At the r²SCAN level, SnFe₈Zr₃ (P-4m2, no. 115) shows a density ρ of 7.86 g/cm^3, a formation energy ΔE_cp relative to the most competing phases of 32 meV atom⁻¹, a crystal binding energy relative to isolated atoms of 4.99 eV/atom and a total DOS at the Fermi energy of 0.38 per eV per atom.

At the r2SCAN, of the electrons alone, at long wavelengths level, VNb₃Ba₂O₁₂ (P1, no. 1) shows an optical refractive index of 2.193 and a n_max − n_min of 0.080.